First-principles data

Calculations on tetragonal Au2NbTa [P4/mmm, no. 123] (on the lattice of TaNbPd2) with MS0 (remark: doubtful) yield a mean carrier speed at the Fermi energy of 4.684 10⁵ m/s.